Simulation summary

| Compound | Symmetry | System | Method | Remark | Result |
|---|---|---|---|---|---|
| antimony monophosphide (SbP) | P$\bar{1}$ | 2D form, 2 ML | DFT (r2SCAN) | doubtful | work function 4.54 eV |
| Ba$_{2}$GaSnAs | P2$_{1}$/m | (010) surface plane, 6.9 Å thick layer | HSE12 | - | calculated band gap 0.27 eV |
| 6H-zinc(II) sulfide | P6$_{3}$mc | Cr on the Zn site (site 3 of 3), 1-in-18 replacement | PBEsol+DMFT | - | largest lasting moment of a d shell in the paramagnet 3.859 μB; largest instantaneous moment of a d shell 3.930 μB |
| Cu2HgSiS4 | Pmn21 | Sb substituting for S (site 3 of 3), 1 in 16 | MACE-MPA-0 (machine-learned potential) | - | substitution energy 1.52 eV |
| YZn$_{2}$Ga$_{2}$ | I4/mmm | (100) surface plane, 8.1 Å thick layer | DFT (r2SCAN) | doubtful: the cells may differ in a second way, such as a distortion that only some of them made, so their differences needn't come from the stated change | surface energy 1.10 J/m2 |
| AgCu$_{4}$AuSn$_{2}$ | Amm2 | Zn on the Ag site, 1-in-4 replacement | DFT (r2SCAN) | - | substitution energy -0.17 eV |
| Sc$_{5}$C | R$\bar{3}$m | B on the C site, 1-in-4 replacement | DFT (r2SCAN) | - | substitution energy 1.74 eV |
| Cs2PbF6 | P-3m1 | (10-10) surface, 11.1 Å film | HISS+SOC | - | calculated smallest direct gap 6.876 eV |
| CaInB2O6 | R-3 | Ga substituting for In, 1 in 4 | DFT-PBEsol | - | density of states within about 0.4 eV of the Fermi level 0.494 states/eV per atom |
| AgAu$_{2}$InSb$_{2}$ | P$\bar{4}$m2 | Li on the Ag site, 1-in-4 replacement | GAM | - | density of states within about 0.4 eV of the Fermi level 0.353 states/eV per atom |
| Ti5Ru4Ga | P4/mmm | Sn substituting for Ga, 1 in 4 | DFT (r2SCAN) | - | substitution energy 1.25 eV |
| Ga$_{5}$Al$_{3}$P$_{8}$ | Pm | Sn on the P site (site 1 of 8), 1-in-16 replacement | DFT (r2SCAN) | - | lattice constant a 6.714 Å; lattice constant b 3.888 Å; lattice constant c 12.98 Å; mean distance from the doped site to its 4 nearest neighbours 2.558 Å; change in volume per atom 2.370 % |
| LaRhSi$_{2}$ | Cmcm | (001) surface plane, 6.3 Å thick layer | rev-vdW-DF2 | doubtful: it includes the strain energy of another functional's geometry | surface energy 1.42 J/m2 |
| YRh$_{3}$P | I4mm | (100) surface plane, 5.9 Å thick layer | hybrid DFT (HSE06) | - | work function 4.20 eV |
| In$_{3}$Ga$_{3}$P$_{5}$As | P3m1 | neutral P antisite on the Ga site (site 2 of 3), supercell of 36 atoms | DFT-PBEsol | doubtful | net spin moment of the cell 0.123 μB; largest spin moment on one atom 0.015 μB |
| Zr$_{6}$RuBi$_{2}$ | P31m | Hf on the Zr site (14-fold site), 1-in-18 replacement | hybrid DFT (HSE06) | - | density of states within about 0.4 eV of the Fermi level 0.670 states/eV per atom |
| Mn6BGe2 | P31m | neutral Ge vacancy, 27-atom cell | PBEsol+DMFT | - | largest lasting moment of a d shell in the paramagnet 3.293 μB; largest instantaneous moment of a d shell 3.507 μB |
| Ag6Al | I4/mmm | - | r²SCAN+SOC | - | density of states within about 0.2 eV of the Fermi level 0.252 states/eV per atom |
| La₃MnAlS₇ | P6₃, No. 173 | - | PBEsol+DMFT | not the ground state | largest lasting moment of a d shell in the paramagnet 4.654 μB; largest instantaneous moment of a d shell 4.691 μB |
| RhCo2Ni3Al6 | P4mm | Ga substituting for Al (site 4 of 6), 1 in 24 | DFT-PBEsol | - | density of states within about 0.4 eV of the Fermi level 0.464 states/eV per atom; spin polarisation near the Fermi level 2.92 %; largest spin moment on one atom 0.154 μB |
| Co$_{4}$Pt | I4/m | (110) surface plane, 8.0 Å thick layer | MEAM (force field) | - | surface energy 2.11 J/m2 |
| AgCuAu2Sn2 | Cmme | (010) surface, 19.9 Å film | HSEsol | - | calculated band gap 0.00 eV |
| TaNb3Cr3 | P6mm | - | PET-OMat-S (machine-learned potential) | - | transverse speed of sound in a polycrystal 2.874 km/s; elastic Debye temperature 384.1 K |
| Sr$_{3}$Al$_{2}$SnGe | Imm2 | - | DFT (r2SCAN) | - | density of states within about 0.4 eV of the Fermi level 0.280 states/eV per atom |